Computed values

Q: What does HSE06 ΔSCF on r²SCAN+rVV10 geometries give for a Br atom (in a molecule with no bond to the surface; bonded to 3 F) of intact adsorbed BrF3 on α-cristobalite SiO2(101) slab with single (Q3) silanols at a coverage of 4.9 nm⁻² (coverage 0.61 per nm²) (remark: not checked against measurements; less sure, as electrons probably drifted into a level that the hole pulls down)?
A: The shift in Br 3d5/2 core ionisation energy relative to bromine attached to 3 F in BrF3 gas is -1.29 eV.

Task: estimate the HSE06 on r²SCAN geometries result for a Zn atom (bonded to 4 O; to 5 O without the defect; 3.78 Å from the defect) at an O vacancy with one H 4.0 Å away (charge -1; as H on metal; the missing O was bonded to 2 Ga and 2 Zn; the metals nearest to the vacant site are Ga at 1.3 Å, Zn at 1.8 Å, Zn at 2.0 Å, Zn at 3.1 Å and Ga at 3.6 Å) in a-InGaZnO (In:Ga:Zn = 1:3:6) (remark: such values missed their lab check; a learned potential made the glass; metals trap two of the electrons, and in HSE06 such forms are almost never as stable as charge +1; includes a lasting rearrangement of the glass).
Answer: ⁶⁷Zn NQCC (C_Q) -13.7 MHz